formula & symmetry & system & functional & maximum PF/τ at 300 K [×10¹⁰ W/(m K² s)] & maximum PF/τ at 600 K [×10¹⁰ W/(m K² s)] & maximum PF/τ at 900 K [×10¹⁰ W/(m K² s)] \\
\hline
CsMgAsO$_{4}$·6H$_{2}$O & F$\bar{4}$3m & electrons in the conduction band & r2SCAN with spin–orbit coupling & 3.0 & 8.2 & 15 \\